Computed values

Q: What does r2SCAN+rVV10 give for the (0001) surface plane of SbS [#164] (S-terminated, with Sb, S, Sb, S and Sb beneath)?
A: The cleavage energy is 18.5 meV/Å² and the tensile surface stress averaged over directions is 0.1 N/m.